First-principles data

Within r2SCAN+rVV10, Rh₂BeGe (Fm3̄m, cubic) is found to have a shear modulus of 93 GPa and a Young's modulus of 246 GPa.

FeNiSb₄ (P2₁/c, monoclinic) (double counting: fixed, bands: r2scan, kelvin: 600) was studied in r2SCAN+DMFT at 600 K with a fixed double counting, paramagnetic, where its DMFT gap in the paramagnetic phase equals 0.0 eV, its DMFT quasiparticle mass enhancement m*/m_b equals 1.33, its DMFT-calculated electronic heat capacity coefficient per f.u. equals 3.3 mJ/(mol K²), its maximum persistent local magnetic moment along one axis in the paramagnetic state (DMFT) equals 0.32 Bohr magnetons and its largest equal-time local moment along one axis in DMFT equals 1.70 Bohr magnetons.